r2SCAN meta-GGA run on melt-quenched amorphous InGaZnO4 (quench rate 270 K/ps), O atom (bonded to 2 Ga and 1 Zn at 1.81 to 1.93 Å), defect-free, quenched sample 8 (remark: such values missed their lab check; a learned potential made the glass) finished: quadrupole coupling C_Q of ¹⁷O = 5.71 MHz, field-gradient asymmetry η = 0.57